{"formula": "wurtzite AlN", "case": "pair made of the N vacancy and a Ge atom occupying an Al lattice site, charge +1, spin 1/2, about Cs symmetry, nucleus: N with 3 Al at 1.89 to 1.91 Å and 1 Ge at 1.93 Å, 1.93 Å from the atom with the most spin", "xc": "DD-PBE0 on HSE06 geometries", "isotropic ¹⁴N hyperfine coupling a [MHz]": 18.9, "axial ¹⁴N hyperfine coupling b (A∥ = a + 2b) [MHz]": 2.99, "quadrupole coupling eQVzz/h of ¹⁴N [MHz]": 1.65, "net spin on the atom (in its Voronoi cell) [electrons]": 0.060}